First-principles data

r2SCAN-D4//ωB97X-D3(BJ) run on oxidative addition reaction Rh(CH2CHCH2)(CO) + H2S → RhH(CH2CHCH2)(SH)(CO) in the gas phase (remark: the same calculation in ωB97M-V missed its lab check on transition metals' reaction enthalpies) finished: molar reaction enthalpy ΔrH at T = 298 K = -116.4 kJ mol⁻¹
ωB97M-V//r2SCAN+rVV10 run on LaF3(0001), ligand transfer F* + AlCl2(CH3) → Cl* + AlFCl(CH3), which hands Cl to a top La atom (originally bonded to 9 F), 1.33 nm² supercell (remark: not checked against measurements; other bonds change too) finished: ΔE_rxn (separated reactants → separated products) = -0.40 eV, energy of the adsorbed product state with respect to the separated reactants = -2.77 eV, desorption energy (E_des) of the gas-phase product = 2.37 eV
r2SCAN run on Pd (space group Fm-3m), in tension along [100], other stresses relaxed (remark: a lower, probably false magnetic state was set aside; past the first instability in r2SCAN) finished: transverse strain perpendicular to the loading direction and to [010] at 22.5% tensile strain = -5.7 %, transverse strain perpendicular to the loading direction and to [010] at 25% tensile strain = -6.0 %, transverse strain perpendicular to the loading direction and to [010] at 27.5% tensile strain = -6.2 %, transverse strain perpendicular to the loading direction and to [010] at 30% tensile strain = -6.5 %, transverse strain perpendicular to the loading direction and to [010] at 32.5% tensile strain = -6.7 %, transverse strain perpendicular to the loading direction and to [010] at 35% tensile strain = -6.9 %
harmonic transition-state theory on optB88-vdW//rev-vdW-DF2 run on reaction Cu(hfac)(vtms)* → Cu(CF3C(O)CC(CF3)O)(vtms)* + H* on Al-terminated θ-CuAl2(001) precovered with 5.5 C2H5 per nm², 1.83 nm² cell, hfac: hexafluoroacetylacetonate, vtms: vinyltrimethylsilane, SiC5H12 (remark: the same calculation in rev-vdW-DF2 missed its lab check on clean surfaces' barriers; the surface itself rearranges; the layer rearranges into a higher form than its reference, and a lower one may exist; any barrier to entering the layer is left out; may be too fast, as any rise to the separated fragments isn't counted) finished: log10 of the probability of reaction per impinging gas molecule at 300 °C, provided the layer does not block it = -24.4
HSE06 on r2SCAN geometries run on a-Ga2O3, Ga atom (bonded to 4 O; 2.81 Å from the defect) at interstitial H (charge +1; as a hydroxyl; nearest metals Ga at 2.4 Å, Ga at 2.4 Å, Ga at 2.8 Å, Ga at 3.0 Å and Ga at 3.3 Å) (remark: such values missed their lab check; a learned potential made the glass; the sign means little, as η is near 1) finished: ⁷¹Ga QCC (C_Q) = -7.5 MHz
RPBE on r2SCAN geometries run on molybdenum hemicarbide (space group #60), solute Ca atoms, Δμi ≤ 0 and vacancy E_f ≥ 0 as the only bounds on the rich limits, no limits from other compounds (remark: the same calculation in r2SCAN missed its lab check) finished: equilibrium activation energy for diffusion by the Mo vacancy mechanism, relative to its most stable site (Mo-rich limit) = 4.85 eV, activation energy for Mo-vacancy-mediated diffusion at equilibrium under C-rich conditions, referenced to the most stable site = 4.57 eV
LAK with a full core hole on r2SCAN geometries run on low-density amorphous InGaZnO4 (5.24 g/cm³), O atom (neighbours Ga at 1.87 Å (which has 4 O), Ga at 1.88 Å (5 O), In at 2.22 Å (6 O), Zn at 2.37 Å (4 O)), non-defective cell, melt-quench realization 6, spectrum broadened by 1 eV, photon energies calibrated using the experimental ZnO peak (remark: not checked against measurements; a learned potential made the glass) finished: O K-edge XAS peak cross-section (1st of 2 peaks) = 0.99 Mb, peak absorption cross section at the oxygen K edge (2nd peak out of 2) = 1.18 Mb
HISS run on wurtzite beryllium monoxide, substitutional B on the Be site, N↑ − N↓ equivalent to 0 μB at q = -3 and 1 μB at q = -4, higher-lying local minimum at q = -4 (remark: the same atoms are lower as another defect; an unsure charge correction) finished: configuration coordinate displacement ΔQ for the -3/-4 transition = 2.75 amu^½ Å, maximum displacement of any atom between the q = -3 and q = -4 geometries = 0.67 Å
RPBE//r2SCAN+rVV10 run on La2O3 (0001) (hexagonal, hydroxylated, 10.0 OH/nm²), reaction O-H* + O-Zr(NMe2)3* → (O)2Zr(NMe2)2* + HNMe2 (later ligand exchange; following O-H* + Zr(NMe2)4 → O-Zr(NMe2)3* + HNMe2; the grafted Zr is bonded to one O and two OH of the surface), 1.20 nm² supercell (remark: not checked against measurements) finished: reaction energy with products at infinite separation = -0.95 eV, ΔE_rxn (adsorbed products, before desorption) = -0.64 eV, E_des of the gaseous product = -0.30 eV
r2SCAN run on near-interface O vacancy at Al2O3 on cation-terminated In0.5Ga0.5As(001), 0.0 Å into the amorphous Al2O3 from interface 2, the lower cation-terminated (001) face of In0.5Ga0.5As against Al2O3, total charge +1, reaction: H in the O vacancy → the vacancy + H on a nearby anion (remark: one path at one site in one model; not checked against measurements) finished: forward energy barrier = 1.92 eV
rev-vdW-DF2 run on CH3OH* on p-cymene-precovered Ru(10-15) (0.6 cymene/nm²), 1.69 nm² cell, cymene: p-cymene (remark: this method missed its lab check on clean surfaces; the search may have missed a lower arrangement of the layer; the clean surface's cell may differ in width) finished: adsorption energy difference from the bare surface (positive if weaker) = 0.08 eV
PBEsol on HSE06 geometries run on amorphous InGaZnO4 with an amorphous Al2O3 overlayer, model's 2 O atoms bonded to two Al and one Zn in the amorphous Al2O3 in a stack (remark: atoms' shifts narrowly missed their lab check; one small model of the interface) finished: mean initial-state O 1s BE shift vs. the mean line inside the a-Al2O3 = 0.14 eV, lower end of the range of initial-state O 1s binding energy shifts from the average line inside the amorphous Al2O3 = 0.03 eV, highest initial-state O 1s CLS from the average line in the interior of the amorphous Al2O3 = 0.25 eV